Task: estimate the HSE06 result for CsInO (No. 64).
Answer: calculated band gap with spin-orbit coupling 0.00 eV

Q: What does HSE06 give for Hg3SnH4 (No. 2)?
A: The calculated band gap with spin-orbit coupling is 0.00 eV.

Q: What does r²SCAN give for Mg3Ru2CuSn3 (P-62m)?
A: The calculated band gap with spin-orbit coupling is 0.00 eV.

Task: estimate the r²SCAN result for Ta5W4Al (No. 123).
Answer: calculated band gap with spin-orbit coupling 0.00 eV

Experimentally, Ta2Se8I (I422) has a band gap of 0.26 eV (full Peierls gap, below 263 K transition, resistivity vs temperature).
Task: estimate the HSE06 result for Ta2Se8I (I422).
Answer: calculated band gap with spin-orbit coupling 0.00 eV

Q: What does r²SCAN+rVV10 give for Y5Rh2Te2 (Cmce)?
A: The calculated band gap with spin-orbit coupling is 0.00 eV.

Q: What does r²SCAN give for MnRuPt6 (No. 12)?
A: The calculated band gap with spin-orbit coupling is 0.00 eV.

Task: estimate the r²SCAN result for YRh4GaSn2 (R-3m).
Answer: calculated band gap with spin-orbit coupling 0.00 eV

Q: What does r²SCAN give for TaCrIr2 (No. 123)?
A: The calculated band gap with spin-orbit coupling is 0.00 eV.

Q: What does r²SCAN+rVV10 give for Ge3AsTe4 (No. 44)?
A: The calculated band gap with spin-orbit coupling is 0.00 eV.

Q: What does r²SCAN give for Ta6W5Ir (No. 71)?
A: The calculated band gap with spin-orbit coupling is 0.00 eV.

Task: estimate the r²SCAN+rVV10 result for GdYC2I2 (Cm).
Answer: calculated band gap with spin-orbit coupling 0.00 eV

Q: What does r²SCAN give for Hf3N (P6322)?
A: The calculated band gap with spin-orbit coupling is 0.00 eV.

Q: What does r²SCAN+rVV10 give for LaInSnBi (No. 47)?
A: The calculated band gap with spin-orbit coupling is 0.00 eV.

Task: estimate the r²SCAN result for Y3Pt2Zn3 (No. 189).
Answer: calculated band gap with spin-orbit coupling 0.00 eV

Task: estimate the r²SCAN result for Pd5Au4Bi (P4/mmm).
Answer: calculated band gap with spin-orbit coupling 0.00 eV

Q: What does r²SCAN give for Mg2PdPt3Si4 (No. 115)?
A: The calculated band gap with spin-orbit coupling is 0.00 eV.

Q: What does HSE06 give for PbSn2Se3 (P-3m1)?
A: The calculated band gap with spin-orbit coupling is 0.22 eV.

Q: What does r²SCAN give for Pd3AuSn2Sb6 (R-3)?
A: The calculated band gap with spin-orbit coupling is 0.00 eV.

Q: What does HSE06 give for AuGeP2 (I-42d)?
A: The calculated band gap with spin-orbit coupling is 0.00 eV.

Task: estimate the r²SCAN result for ScPtAg2 (No. 139).
Answer: calculated band gap with spin-orbit coupling 0.00 eV

Task: estimate the r²SCAN result for La4GeBi (No. 11).
Answer: calculated band gap with spin-orbit coupling 0.00 eV

Task: estimate the HSE06 result for Pt3Te2 (R32).
Answer: calculated band gap with spin-orbit coupling 0.00 eV

Q: What does HSE06 give for ordered CdSn0.5Ge0.5As2 (No. 121)?
A: The calculated band gap with spin-orbit coupling is 0.00 eV.

Task: estimate the r²SCAN result for Ca4TiTa3N8 (No. 166).
Answer: calculated band gap with spin-orbit coupling 0.00 eV

Q: What does r²SCAN give for Pd15AlSn4 (No. 123)?
A: The calculated band gap with spin-orbit coupling is 0.00 eV.

Q: What does r²SCAN+rVV10 give for In4SbSe3 (No. 139)?
A: The calculated band gap with spin-orbit coupling is 0.00 eV.

Q: What does HSE06 give for ordered Ba0.5Sr0.5AuP (No. 164)?
A: The calculated band gap with spin-orbit coupling is 0.00 eV.

Task: estimate the HSE06 result for Ca3PdSn3Bi2 (No. 189).
Answer: calculated band gap with spin-orbit coupling 0.00 eV

Task: estimate the r²SCAN result for TiCoPdSn (No. 119).
Answer: calculated band gap with spin-orbit coupling 0.00 eV

Task: estimate the r²SCAN result for Yb2Pd3Ge5 (No. 72).
Answer: calculated band gap with spin-orbit coupling 0.00 eV

Task: estimate the r²SCAN result for Pd6AgAu (No. 12).
Answer: calculated band gap with spin-orbit coupling 0.00 eV